According to r2SCAN+rVV10, the reaction Si-H + H2S → Si-SH + H2 of one molecule with one Si-H bond in amorphous SiCN:H dielectric whose H atomic fraction is 39% (represented by Si36N22C28H54) (at one 1.49 Å bond picked as typical, with the attacked Si bonded to H at 1.49, N at 1.73, N at 1.78 and C at 1.95 Å, and the leaving H to 1 Si) (remark: this method missed its lab check on reaction energies; the glass is a bond-switching model) has a ΔGr (byproduct removed to the gas phase, T = 25 °C, pi = 1 bar for every gas) of -0.01 eV, a ΔGr (byproduct removed to the gas phase, T = 400 °C, pi = 1 bar for every gas) of 0.11 eV and a ΔGr (byproduct removed to the gas phase, T = 900 °C, pi = 1 bar for every gas) of 0.22 eV.